DFT results

NbGe2 (space group P6422), neutral Ge vacancy, 27-atom cell; GGA-PBEsol; density of electronic states g(E) within roughly 0.4 eV on either side of the Fermi level: 0.385 states/eV per atom
GaPd₄La (space group Cmmm), indium atom occupying a gallium lattice site (InGa), 1 of 6 replaced; r2SCAN+SOC; density of electronic states g(E) within roughly 0.4 eV on either side of the Fermi level: 0.338 states/eV per atom
Al₂AuMg₈ (space group Immm); HSE; density of electronic states g(E) within roughly 0.4 eV on either side of the Fermi level: 0.290 states/eV per atom
Sn₅Ge₄Si₃ (space group Cm), thallium atom occupying a tin lattice site (TlSn) (next to 1 Ge and 3 Sn), 1 of 15 replaced; SG4; density of electronic states g(E) within roughly 0.4 eV on either side of the Fermi level: 0.196 states/eV per atom
MoHf₂Ti₂C₅ (space group R-3m), neutral interstitial boron (Bᵢ), 40-site supercell; HSE; density of electronic states g(E) within roughly 0.4 eV on either side of the Fermi level: 0.202 states/eV per atom
Ga₄NiCa (space group Pmma), gold atom occupying a nickel lattice site (AuNi), 1 of 4 replaced; r²SCAN; density of electronic states g(E) within roughly 0.4 eV on either side of the Fermi level: 0.318 states/eV per atom
Ga₂Cu₄MnHf (space group P4/mmm); GGA-PBEsol; density of electronic states g(E) within roughly 0.4 eV on either side of the Fermi level: 0.328 states/eV per atom; spin polarization near EF: 4.01 %; largest local magnetic moment (spin contribution): 3.510 μ_B
HfAgGe2 (space group P4/nmm), Sn substituting for Ge (next to 4 Ge and 4 Hf), 1 in 16; HSE; density of electronic states g(E) within roughly 0.4 eV on either side of the Fermi level: 0.333 states/eV per atom
Sn₄SbAs₂ (space group I-42m), indium atom occupying an antimony lattice site (InSb), 1 of 5 replaced; DFT-LDA; density of electronic states g(E) within roughly 0.4 eV on either side of the Fermi level: 0.316 states/eV per atom
Mo₂WNb (space group P4/mmm), neutral tungsten vacancy defect (VW), 32-site supercell; GGA-PBEsol; density of electronic states g(E) within roughly 0.4 eV on either side of the Fermi level: 0.670 states/eV per atom
ZrHf₄C₄N (space group R3m); r2SCAN+SOC; density of electronic states g(E) within roughly 0.4 eV on either side of the Fermi level: 0.141 states/eV per atom
double perovskite MoYBa₂O₆, tungsten atom occupying a molybdenum lattice site (WMo), 1 of 4 replaced; r²SCAN; density of electronic states g(E) within roughly 0.4 eV on either side of the Fermi level: 0.379 states/eV per atom
SnIr₂U₂ (space group P4/mbm); PBEsol+SOC (remark: doubtful); density of electronic states g(E) within roughly 0.4 eV on either side of the Fermi level: 1.831 states/eV per atom; largest local magnetic moment (spin contribution): 0.636 μ_B; largest absolute orbital contribution to an atom's magnetic moment: 1.060 μ_B
CeNi9Si2 (space group I41/amd), Co substituting for Ni (12-fold site), 1 in 18; r2SCAN+rVV10; density of electronic states g(E) within roughly 0.4 eV on either side of the Fermi level: 1.041 states/eV per atom
Zr4GeP2 (space group P21/m), neutral Zr vacancy (next to 4 P), 28-atom cell; GGA-PBEsol; density of electronic states g(E) within roughly 0.4 eV on either side of the Fermi level: 0.515 states/eV per atom
InZr₂Mg (space group I4/mmm), neutral interstitial nitrogen (Nᵢ), 32-site supercell; GGA-PBEsol; density of electronic states g(E) within roughly 0.4 eV on either side of the Fermi level: 0.798 states/eV per atom
RuVNb₄ (space group P4/mmm); r2SCAN+SOC; density of electronic states g(E) within roughly 0.4 eV on either side of the Fermi level: 0.892 states/eV per atom
Nb14AlB13 (space group C2); GGA-PBEsol; density of electronic states g(E) within roughly 0.4 eV on either side of the Fermi level: 0.251 states/eV per atom
CuPdRhTi (space group Pmmm); r2SCAN+SOC; density of electronic states g(E) within roughly 0.4 eV on either side of the Fermi level: 0.377 states/eV per atom
Pt2Cu5 (space group C2/c); HSE03; density of electronic states g(E) within roughly 0.4 eV on either side of the Fermi level: 0.263 states/eV per atom
Pt₂B (space group P6₃/mmc), gold atom occupying a platinum lattice site (AuPt), 1 of 16 replaced; WC; density of electronic states g(E) within roughly 0.4 eV on either side of the Fermi level: 0.474 states/eV per atom
Al₂Ni₃PdHf₂ (space group P-4m2), neutral antisite nickel on the hafnium sublattice (NiHf), 32-site supercell; HISS; density of electronic states g(E) within roughly 0.4 eV on either side of the Fermi level: 0.424 states/eV per atom
ordered Sn₀.₂₅Ge₀.₃₁₂₅Si₀.₄₃₇₅ (space group Cm), carbon atom occupying a silicon lattice site (CSi) (site 1 of 7), 1 of 14 replaced; r2SCAN+rVV10; density of electronic states g(E) within roughly 0.4 eV on either side of the Fermi level: 0.076 states/eV per atom
WNb₆C₂N₅ (space group P1), neutral nitrogen vacancy defect (VN) (site 3 of 5), 28-site supercell; GGA-PBEsol; density of electronic states g(E) within roughly 0.4 eV on either side of the Fermi level: 0.295 states/eV per atom